{"compound": "AlCrUO6", "space_group": "P-31c, No. 163", "method": "r²SCAN+U", "effective density of states in the valence band at 300 K [cm^-3]": 5.8e+20, "energy separation to the next valence band of the same spin [eV]": 0.00, "energy separation between the spin-up and spin-down valence-band maxima [eV]": 0.79}
{"compound": "Ba3Gd4O9", "space_group": "R3, No. 146", "method": "r²SCAN", "effective density of states in the valence band at 300 K [cm^-3]": 5.6e+20, "energy separation to the next valence band of the same spin [eV]": 0.03, "energy separation between the spin-up and spin-down valence-band maxima [eV]": 0.04}
{"compound": "CoThF6", "space_group": "R-3, No. 148", "method": "r²SCAN+U", "effective density of states in the valence band at 300 K [cm^-3]": 2.5e+21, "energy separation to the next valence band of the same spin [eV]": 0.00, "energy separation between the spin-up and spin-down valence-band maxima [eV]": 0.89}
{"compound": "NaPu(SO4)2", "space_group": "I-4, No. 82", "method": "r²SCAN", "effective density of states in the valence band at 300 K [cm^-3]": 1.2e+21, "energy separation to the next valence band of the same spin [eV]": 0.18, "energy separation between the spin-up and spin-down valence-band maxima [eV]": 2.37}
{"compound": "MgCr2V2S8", "space_group": "Imm2, No. 44", "method": "r²SCAN", "effective density of states in the valence band at 300 K [cm^-3]": 1.1e+20, "energy separation to the next valence band of the same spin [eV]": 0.39, "energy separation between the spin-up and spin-down valence-band maxima [eV]": 0.44}
{"compound": "chromium potassium sulfate (KCr(SO4)2)", "space_group": "P-3, No. 147", "method": "r²SCAN+U", "effective density of states in the valence band at 300 K [cm^-3]": 9.9e+20, "energy separation to the next valence band of the same spin [eV]": 0.16, "energy separation between the spin-up and spin-down valence-band maxima [eV]": 0.71}
{"compound": "sodium tetrahydroxocuprate(II) (Na2Cu(OH)4)", "space_group": "Pna2_1, No. 33", "method": "r²SCAN", "effective density of states in the valence band at 300 K [cm^-3]": 1.2e+20, "energy separation to the next valence band of the same spin [eV]": 0.00, "energy separation between the spin-up and spin-down valence-band maxima [eV]": 0.70}
{"compound": "PuNb2O8", "space_group": "C2/m, No. 12", "method": "r²SCAN", "effective density of states in the valence band at 300 K [cm^-3]": 2.6e+20, "energy separation to the next valence band of the same spin [eV]": 0.03, "energy separation between the spin-up and spin-down valence-band maxima [eV]": 0.33}
{"compound": "Rb3Sc2PuSe6", "space_group": "C2/m, No. 12", "method": "r²SCAN+rVV10", "effective density of states in the valence band at 300 K [cm^-3]": 3.1e+20, "energy separation to the next valence band of the same spin [eV]": 0.00, "energy separation between the spin-up and spin-down valence-band maxima [eV]": 0.89}
{"compound": "Tl2U2Se5", "space_group": "Cmce, No. 64", "method": "r²SCAN+rVV10", "effective density of states in the valence band at 300 K [cm^-3]": 7.1e+19, "energy separation to the next valence band of the same spin [eV]": 0.00, "energy separation between the spin-up and spin-down valence-band maxima [eV]": 0.15}
{"compound": "ZnCo3Fe8O16", "space_group": "P-4m2, No. 115", "method": "r²SCAN+U", "effective density of states in the valence band at 300 K [cm^-3]": 6.3e+19, "energy separation to the next valence band of the same spin [eV]": 0.00, "energy separation between the spin-up and spin-down valence-band maxima [eV]": 0.87}
{"compound": "Sr2CeNpN4", "space_group": "P2/m", "method": "r²SCAN", "effective density of states in the valence band at 300 K [cm^-3]": 2.1e+19, "energy separation to the next valence band of the same spin [eV]": 0.17, "energy separation between the spin-up and spin-down valence-band maxima [eV]": 1.19}
{"compound": "Rb3EuSb2O6", "space_group": "P-3m1, No. 164", "method": "r²SCAN", "effective density of states in the valence band at 300 K [cm^-3]": 4.7e+20, "energy separation to the next valence band of the same spin [eV]": 0.00, "energy separation between the spin-up and spin-down valence-band maxima [eV]": 0.09}
{"compound": "Rb3Li2UBr9", "space_group": "P-3m1", "method": "r²SCAN+U", "effective density of states in the valence band at 300 K [cm^-3]": 5.6e+19, "energy separation to the next valence band of the same spin [eV]": 0.07, "energy separation between the spin-up and spin-down valence-band maxima [eV]": 0.16}
{"compound": "HgGaF6", "space_group": "P-1, No. 2", "method": "r²SCAN", "effective density of states in the valence band at 300 K [cm^-3]": 7.1e+20, "energy separation to the next valence band of the same spin [eV]": 0.10, "energy separation between the spin-up and spin-down valence-band maxima [eV]": 0.02}
{"compound": "EuSc3(BO3)4", "space_group": "C2/c, No. 15", "method": "r²SCAN", "effective density of states in the valence band at 300 K [cm^-3]": 2e+20, "energy separation to the next valence band of the same spin [eV]": 0.00, "energy separation between the spin-up and spin-down valence-band maxima [eV]": 0.05}
{"compound": "CsPuGeTe3", "space_group": "P2_1/m, No. 11", "method": "r²SCAN+rVV10", "effective density of states in the valence band at 300 K [cm^-3]": 1.4e+20, "energy separation to the next valence band of the same spin [eV]": 0.00, "energy separation between the spin-up and spin-down valence-band maxima [eV]": 0.44}
{"compound": "K3NaU3S8", "space_group": "R-3m, No. 166", "method": "r²SCAN+rVV10", "effective density of states in the valence band at 300 K [cm^-3]": 6.3e+20, "energy separation to the next valence band of the same spin [eV]": 0.00, "energy separation between the spin-up and spin-down valence-band maxima [eV]": 1.41}
{"compound": "Cs2NaCmI6", "space_group": "Fm-3m", "method": "r²SCAN+rVV10", "effective density of states in the valence band at 300 K [cm^-3]": 3.1e+20, "energy separation to the next valence band of the same spin [eV]": 0.00, "energy separation between the spin-up and spin-down valence-band maxima [eV]": 0.00}
{"compound": "Sr10Mg4FeMo5O30", "space_group": "P-1, No. 2", "method": "r²SCAN+U", "effective density of states in the valence band at 300 K [cm^-3]": 3.4e+20, "energy separation to the next valence band of the same spin [eV]": 1.28, "energy separation between the spin-up and spin-down valence-band maxima [eV]": 0.08}
{"compound": "Zn2VO4", "space_group": "C2/m", "method": "r²SCAN+U", "effective density of states in the valence band at 300 K [cm^-3]": 2.1e+20, "energy separation to the next valence band of the same spin [eV]": 0.97, "energy separation between the spin-up and spin-down valence-band maxima [eV]": 0.79}
{"compound": "Ag3Zn2F8", "space_group": "C2/m, No. 12", "method": "r²SCAN", "effective density of states in the valence band at 300 K [cm^-3]": 3.2e+20, "energy separation to the next valence band of the same spin [eV]": 0.00, "energy separation between the spin-up and spin-down valence-band maxima [eV]": 0.04}
{"compound": "Na6NiF8", "space_group": "Fm-3m", "method": "r²SCAN+U", "effective density of states in the valence band at 300 K [cm^-3]": 4.7e+21, "energy separation to the next valence band of the same spin [eV]": 0.00, "energy separation between the spin-up and spin-down valence-band maxima [eV]": 0.01}
{"compound": "Np3CmO8", "space_group": "R-3m, No. 166", "method": "r²SCAN", "effective density of states in the valence band at 300 K [cm^-3]": 1.6e+20, "energy separation to the next valence band of the same spin [eV]": 0.01, "energy separation between the spin-up and spin-down valence-band maxima [eV]": 2.05}